Q: What does AM05 give for Tl2WF6 [P-3m1]?
A: The average DOS within approximately ±0.2 eV of the Fermi level is 1.668 states/eV per atom.

Task: estimate the mTASK result for AgCN [R3m] (+1% (11-20) biaxial strain, out-of-plane dimension fixed).
Answer: hole effective mass (harmonic mean over directions) 1.924 mₑ

Q: What does r2SCAN give for CoTe [I4/m]?
A: The bulk modulus B0 is 98 GPa.

Task: estimate the r2SCAN result for Fe4Co3PdB4 [Amm2] (under +1.8% shear between [100] and [010]).
Answer: magnetic moment per atom 1.11 μB per atom

Q: What does LDA give for ZrCo2Ga [Fm-3m] (same cell size and shape as ZrPd2Ga)?
A: The average DOS within approximately ±0.2 eV of the Fermi level is 0.559 states/eV per atom, the mean carrier speed at the Fermi energy is 2.976 10⁵ m/s, the spin polarization ratio near the Fermi energy is 57.30 % and the maximum spin magnetic moment on a single atom is 0.587 μB.

Q: What does r2SCAN give for Sc2FeAl4Ga2 [I4/mmm] (same cell size and shape as Sc2FeAl4Si2)?
A: The bulk modulus B0 is 111 GPa.

Q: What does PET-OMat-S (machine-learned potential) give for Zn4SSe3 [Amm2] ([010] axis strained uniaxially by -1%)?
A: The strain energy Es is 0.537 meV atom⁻¹ and the uniaxial stress (+ tensile, − compressive) is -0.778 GPa.

Task: estimate the r2SCAN+D4 result for C7H6N4O [P-1].
Answer: volume per atom 10.3 Å³ per atom